amorphous SiO2 with 4.1 OH per nm², reaction C10H23Si* + H2O → C10H24OSi + H* at a full inhibitor layer of (dimethylamino)dimethyl(octyl)silane (bound by SiMe2(nOct)(NMe2) + H* → SiC10H23* + C2H7N; 2.8 per nm²), 1.45 nm² cell, gas at 10 Pa; transition-state theory on rev-vdW-DF2//r²SCAN+rVV10 (remark: r2SCAN+rVV10 missed its lab check on layers' densities and losses; one patch of a glass that a learned potential made; the reference surface relaxed to a lower form; the slab has a lower form); Arrhenius activation energy at 250 °C, relative to the adsorbed state: 0.98 eV; base-10 logarithm of the unimolecular rate constant from the adsorbed state in s⁻¹ at 250 °C: 0.5; log k_b (base 10, backward reaction, s⁻¹) at 250 °C: 2.4; E_a for desorption of the gaseous product (Arrhenius, 250 °C): 1.13 eV; log10 of the desorption rate constant of the gaseous product in s⁻¹ at 250 °C: 8.5; log10 of the reaction probability at 250 °C: -12.4
OH-terminated amorphous HfO₂ (6.7 OH nm⁻²), reaction O-H* + LaCp3 → O-La(C5H5)2* + CpH (LaCp3 = tris(cyclopentadienyl)lanthanum), 1.19 nm² supercell, gas pressure 10 Pa; transition-state theory on optB88-vdW//r²SCAN+rVV10 (remark: r2SCAN+rVV10 missed its lab check on sticking probabilities; one patch of a glass that a learned potential made); Arrhenius activation energy at 250 °C, relative to the adsorbed state: 0.24 eV; base-10 logarithm of the unimolecular rate constant from the adsorbed state in s⁻¹ at 250 °C: 10.3; log k_b (base 10, backward reaction, s⁻¹) at 250 °C: 6.2; log10 of the reaction probability at 250 °C: 0.0
clean ruthenium (0001) surface, reaction [C4H9S]* + TiBr4 → Br* + [C4H9S]TiBr3 at a full inhibitor layer of butanethiol (bound by BuSH → C4H9S* + ½ H2; 5.7 per nm²), 1.57 nm² supercell, gas pressure 10 Pa; transition-state theory on rev-vdW-DF2//r²SCAN+rVV10 (remark: not checked against measurements; from a constrained structure, not a true saddle; the top may be a constrained point on the way into the layer; with estimated vibrations); Arrhenius activation energy at 400 °C, relative to the adsorbed state: 3.29 eV; base-10 logarithm of the unimolecular rate constant from the adsorbed state in s⁻¹ at 400 °C: -11.8; log10 of the reaction probability at 400 °C: -24.8
amorphous WO₃ with 4.1 × 10¹⁴ OH/cm² (model of W native oxide), reaction C4H10O3P* + H2 → BuPO3H2 + H* at a full inhibitor layer of butylphosphonic acid (bound by BuPO3H2 + OH* → PC4H10O3* + H2O; 1.4 per nm²), 1.46 nm² supercell, gas pressure 10 Pa; transition-state theory on rev-vdW-DF2//r²SCAN+rVV10 (remark: r2SCAN+rVV10 missed its lab check on layers' densities and losses; a lower path may exist; one patch of a glass that a learned potential made); Arrhenius activation energy at 250 °C, relative to the adsorbed state: 2.14 eV; base-10 logarithm of the unimolecular rate constant from the adsorbed state in s⁻¹ at 250 °C: -10.1; log k_b (base 10, backward reaction, s⁻¹) at 250 °C: 6.7; log10 of the reaction probability at 250 °C: -23.5
a-Ta₂O₅ (4.7 OH nm⁻²) bearing O-Ru(dmpd)* from O-H* + Ru(dmpd)2 → O-Ru(dmpd)* + Hdmpd, reaction Ru(dmpd)* + H2 → RuH* + Hdmpd, 1.27 nm² supercell, gas pressure 10 Pa; transition-state theory on r²SCAN+rVV10 (remark: not checked against measurements; one patch of a glass that a learned potential made; the precursor's own reaction is doubtful; the reference surface relaxed to a lower form; the saddle covers only part of the step; the slab has a lower form); Arrhenius activation energy at 250 °C, relative to the adsorbed state: 0.23 eV; log10 A (s⁻¹), reaction from the adsorbed state, 250 °C: 12.5; base-10 logarithm of the unimolecular rate constant from the adsorbed state in s⁻¹ at 250 °C: 10.3; log k_b (base 10, backward reaction, s⁻¹) at 250 °C: 12.7; log10(forward TOF / s⁻¹) at 250 °C, without the back reaction: 3.2
clean tungsten (110) surface, reaction Hf(NMe2)4 → C8H23HfN4* + H* (by C-H scission; Hf(NMe2)4 = tetrakis(dimethylamido)hafnium) at a full inhibitor layer of butanethiol (bound by BuSH → C4H9S* + ½ H2; 6.1 per nm²), 1.48 nm² supercell, gas pressure 10 Pa; transition-state theory on rev-vdW-DF2//r²SCAN+rVV10 (remark: not checked against measurements; from a constrained structure, not a true saddle; with estimated vibrations); Arrhenius activation energy at 250 °C, relative to the adsorbed state: 7.24 eV; base-10 logarithm of the unimolecular rate constant from the adsorbed state in s⁻¹ at 250 °C: -61.2; log10 of the reaction probability at 250 °C: -77.4
clean rhodium (111) surface, reaction [C4H9S]* + HfCl4 → Cl* + [C4H9S]HfCl3 at a full inhibitor layer of butanethiol (bound by BuSH → C4H9S* + ½ H2; 7.0 per nm²), 0.99 nm² supercell, gas pressure 10 Pa; transition-state theory on optB88-vdW//r²SCAN+rVV10 (remark: not checked against measurements; an inhibitor lifts off the surface, over an unknown barrier; from a constrained structure, not a true saddle; its electronic state is in doubt; r2SCAN+rVV10's magnetism here may be an artefact; with estimated vibrations); Arrhenius activation energy at 250 °C, relative to the adsorbed state: 3.54 eV; base-10 logarithm of the unimolecular rate constant from the adsorbed state in s⁻¹ at 250 °C: -21.9; log10 of the reaction probability at 250 °C: -35.8
clean molybdenum (110) surface, reaction Mo(CO)6 → Mo(CO)5* + CO* at a full inhibitor layer of N,N-dimethylaniline (bound by PhNMe2 → C8H10N* + ½ H2; 2.0 per nm²), 1.54 nm² supercell, gas pressure 10 Pa; transition-state theory on r²SCAN+rVV10 (remark: not checked against measurements; from a constrained structure, not a true saddle; with estimated vibrations); Arrhenius activation energy at 250 °C, relative to the adsorbed state: 0.16 eV; log10 A (s⁻¹), reaction from the adsorbed state, 250 °C: 9.0; base-10 logarithm of the unimolecular rate constant from the adsorbed state in s⁻¹ at 250 °C: 7.5; log10 of the reaction probability at 250 °C: -4.1
N-WF₅* on amorphous Si₃N₄ (4.3 NH₂ nm⁻², 4.3 NH nm⁻²) formed from WF₆ and N-H* by HF elimination, reaction WF5* + H2 → WHF4* + HF, 1.16 nm² supercell, gas pressure 10 Pa; transition-state theory on HSE06-D3(BJ)//r²SCAN+rVV10 (remark: not checked against measurements; its edge-sharing tetrahedra may be unusually reactive; one patch of a glass that a learned potential made; the precursor's own reaction is doubtful; the slab has a lower form); Arrhenius activation energy at 250 °C, relative to the adsorbed state: 1.06 eV; base-10 logarithm of the unimolecular rate constant from the adsorbed state in s⁻¹ at 250 °C: 1.7; log k_b (base 10, backward reaction, s⁻¹) at 250 °C: 10.8; E_a for desorption of the gaseous product (Arrhenius, 250 °C): 0.56 eV; log10 of the desorption rate constant of the gaseous product in s⁻¹ at 250 °C: 9.6; log10 of the reaction probability at 250 °C: -12.3
bare W-terminated WC(0001), reaction Hf(NEtMe)4 → C12H31HfN4* + H* (by C-H scission; Hf(NEtMe)4 = tetrakis(ethylmethylamido)hafnium), 0.88 nm² supercell, gas pressure 10 Pa; transition-state theory on rev-vdW-DF2//r²SCAN+rVV10 (remark: this method missed its lab check on sticking probabilities; a lower, reacted state exists; crowded by its periodic images); Arrhenius activation energy at 250 °C, relative to the adsorbed state: 0.26 eV; base-10 logarithm of the unimolecular rate constant from the adsorbed state in s⁻¹ at 250 °C: 9.9; log k_b (base 10, backward reaction, s⁻¹) at 250 °C: 3.9; log10 of the reaction probability at 250 °C: 0.0
OH-terminated amorphous Al₂O₃ (7.2 OH nm⁻²), reaction O-H* + MoO2(acac)2 → O-MoO2(acac)* + Hacac (MoO2(acac)2 = bis(acetylacetonato)dioxomolybdenum) at a full inhibitor layer of acetylacetone (enol) (bound by Hacac + OH* → C5H7O2* + H2O; 3.6 per nm²), 1.11 nm² supercell, gas pressure 10 Pa; transition-state theory on r²SCAN+rVV10 (remark: not checked against measurements; crowded by its periodic images; one patch of a glass that a learned potential made; the slab has a lower form; with estimated vibrations); Arrhenius activation energy at 250 °C, relative to the adsorbed state: 2.37 eV; log10 A (s⁻¹), reaction from the adsorbed state, 250 °C: 10.1; base-10 logarithm of the unimolecular rate constant from the adsorbed state in s⁻¹ at 250 °C: -12.7
clean copper (111) surface, reaction SiH3(NSi2H6) → SiH2(NSi2H6)* + H* at a full inhibitor layer of butanethiol (bound by BuSH → C4H9S* + ½ H2; 6.1 per nm²), 1.48 nm² supercell, gas pressure 10 Pa; transition-state theory on rev-vdW-DF2//r²SCAN+rVV10 (remark: not checked against measurements; a surface atom is drawn up, over an unknown barrier; from a constrained structure, not a true saddle; with estimated vibrations); Arrhenius activation energy at 250 °C, relative to the adsorbed state: 2.91 eV; base-10 logarithm of the unimolecular rate constant from the adsorbed state in s⁻¹ at 250 °C: -18.1; log10 of the reaction probability at 250 °C: -32.2
OH-terminated a-MoO₃ (4.1 OH/nm²) as a model for molybdenum native oxide, reaction C2H5O* + H2 → EtOH + H* at a full inhibitor layer of ethanol (bound by EtOH + OH* → C2H5O* + H2O; 3.4 per nm²), 1.46 nm² supercell, gas pressure 10 Pa; transition-state theory on r²SCAN+rVV10 (remark: this method missed its lab check on layers' densities and losses; one patch of a glass that a learned potential made); Arrhenius activation energy at 250 °C, relative to the adsorbed state: 1.52 eV; log10 A (s⁻¹), reaction from the adsorbed state, 250 °C: 10.9; base-10 logarithm of the unimolecular rate constant from the adsorbed state in s⁻¹ at 250 °C: -3.8; log k_b (base 10, backward reaction, s⁻¹) at 250 °C: 12.9; log10 of the reaction probability at 250 °C: -17.1
Ru(0001) surface covered by disordered RuO₂ with 3.8 OH/nm² (Ru native-oxide model), reaction O-H* + HfCpCl3 → O-HfCl3* + CpH (HfCpCl3 = trichloro(cyclopentadienyl)hafnium), 1.57 nm² supercell, gas pressure 10 Pa; transition-state theory on optB88-vdW//r²SCAN+rVV10 (remark: r2SCAN+rVV10 missed its lab check on sticking probabilities; a structure isn't fully relaxed; includes a change of the surface's moments; its electronic state is in doubt; one patch of a glass that a learned potential made); Arrhenius activation energy at 250 °C, relative to the adsorbed state: 0.87 eV; base-10 logarithm of the unimolecular rate constant from the adsorbed state in s⁻¹ at 250 °C: 5.0
model of the native oxide film on cobalt, wurtzite CoO(0001) with bridging OH at a surface density of 5.7 nm⁻², reaction O-H* + Ru(tmm)(CO)3 → O-Ru(CO)3(tmm·H)* (Ru(tmm)(CO)3 = tricarbonyl(trimethylenemethane)ruthenium) at a full inhibitor layer of butylphosphonic acid (bound by BuPO3H2 → PC4H10O3* + H*; 2.8 per nm²), less one molecule per cell,, 1.40 nm² supercell, gas pressure 10 Pa; transition-state theory on HSE06-D3(BJ)//r²SCAN+rVV10 (remark: not checked against measurements; the reference layer relaxed to a lower form; with estimated vibrations); Arrhenius activation energy at 250 °C, relative to the adsorbed state: 1.70 eV; base-10 logarithm of the unimolecular rate constant from the adsorbed state in s⁻¹ at 250 °C: -3.5; log k_b (base 10, backward reaction, s⁻¹) at 250 °C: 2.1; log10(forward TOF / s⁻¹) at 250 °C, without the back reaction: -8.5
4H-SiC(0001):H (one Si–H bond per topmost Si), reaction Si-H* + RuO4 → Si-(RuO4·H)*, 0.98 nm² supercell, gas pressure 10 Pa; transition-state theory on optB88-vdW//r²SCAN+rVV10 (remark: r2SCAN+rVV10 missed its lab check on sticking probabilities; on the hexagonally stacked one of this polytype's two terraces; with estimated vibrations); Arrhenius activation energy at 250 °C, relative to the adsorbed state: 0.43 eV; base-10 logarithm of the unimolecular rate constant from the adsorbed state in s⁻¹ at 250 °C: 7.9; log k_b (base 10, backward reaction, s⁻¹) at 250 °C: -12.4; log10 of the reaction probability at 250 °C: -4.8
surface product of Mo(NMe2)4 + O-H* → O-Mo(NMe2)3* + NHMe2 on a-TiO₂ with 4.1 OH sites per square nanometer, reaction Mo(NMe2)3* + H2 → MoH(NMe2)2* + HNMe2, 1.46 nm² supercell, gas pressure 10 Pa; transition-state theory on r²SCAN+rVV10 (remark: not checked against measurements; a lower path may exist; one patch of a glass that a learned potential made; the precursor's own reaction is doubtful); Arrhenius activation energy at 250 °C, relative to the adsorbed state: 0.73 eV; log10 A (s⁻¹), reaction from the adsorbed state, 250 °C: 9.6; base-10 logarithm of the unimolecular rate constant from the adsorbed state in s⁻¹ at 250 °C: 2.6; log k_b (base 10, backward reaction, s⁻¹) at 250 °C: 6.8; log10(forward TOF / s⁻¹) at 250 °C, without the back reaction: -4.9
Si0.5Ge0.5(100)-(2×1), with one H on each dimer atom, reaction Ge-H* + B2H6 → Ge-B2H5* + H2, 1.22 nm² cell, gas at 10 Pa; transition-state theory on r²SCAN+rVV10 (remark: this method missed its lab check on sticking probabilities; one random arrangement of the alloy; other bonds change too); Arrhenius activation energy at 250 °C, relative to the adsorbed state: 1.21 eV; log10 A (s⁻¹), reaction from the adsorbed state, 250 °C: 12.1; base-10 logarithm of the unimolecular rate constant from the adsorbed state in s⁻¹ at 250 °C: 0.4; log k_b (base 10, backward reaction, s⁻¹) at 250 °C: -0.8; log10 of the reaction probability at 250 °C: -13.1
clean (100) surface of TiN, reaction Ru(tmm)(CO)3 → Ru(tmm)(CO)2* + CO* (Ru(tmm)(CO)3 = tricarbonyl(trimethylenemethane)ruthenium) at a full inhibitor layer of butanoic acid (bound by nPrCOOH → C4H7O2* + ½ H2; 5.6 per nm²), 1.78 nm² supercell, gas pressure 10 Pa; transition-state theory on rev-vdW-DF2//r²SCAN+rVV10 (remark: not checked against measurements; from a constrained structure, not a true saddle; its electronic state is in doubt; with estimated vibrations); Arrhenius activation energy at 250 °C, relative to the adsorbed state: 5.00 eV; base-10 logarithm of the unimolecular rate constant from the adsorbed state in s⁻¹ at 250 °C: -36.8